Simulation summary

| crystal | symmetry | case | method | density of states within about 0.4 eV of the Fermi level [states/eV per atom] |
|---|---|---|---|---|
| CaNiRuGe2 | I-4m2 | Cu substituting for Ru, 1 in 5 | HSE12s | 0.302 |